Crystal & Case & Functional & Result \\
\hline
1st TS of Sc-N scission in ScN wet etching (etchant HF, water solvent, cluster model Sc(OH)F(H2O)-NHSc(OH)2(H2O)) & 3 further explicit waters, etchant at 1 mol/L, a path on which the metal first binds the new group; at this point: Sc-F forms & ωB97M-V/SMD//B3LYP-D4 & Sc(central)–N(leaving) Wiberg index 0.43; intrinsic atomic orbital (IAO) charge on the Sc center 1.41 e; IAO charge q(N) of the leaving atom -1.02 e; Wiberg index of the developing Sc···F bond 0.11 \\
the intermediate in the aqueous cleavage of the Sc-N bond of ScCl2(H2O)-NHSc(OH)2(H2O) (a cluster model of ScN) by HCl & 3 further explicit waters, etchant at 1 mol/L, its parts already together, a path on which the metal first binds the new group; at this point: with the bond whole and a new group other than water on the metal & ωB97M-V/SMD//B3LYP-D4 & Sc(central)–N(leaving) Wiberg index 0.43; intrinsic atomic orbital (IAO) charge on the Sc center 1.06 e; IAO charge q(N) of the leaving atom -1.00 e \\
first TS in the Sc-N bond-breaking reaction of HF2⁻(aq) with the ScN model cluster ScCl2(H2O)-NHSc(OH)2(H2O) & 3 further explicit waters, etchant at 1 mol/L, a path on which the metal first binds the new group; at this point: Sc-F forms & ωB97M-V/SMD//B3LYP-D4 & Sc(central)–N(leaving) Wiberg index 0.45; intrinsic atomic orbital (IAO) charge on the Sc center 1.19 e; IAO charge q(N) of the leaving atom -1.01 e; Wiberg index of the developing Sc···F bond 0.13 \\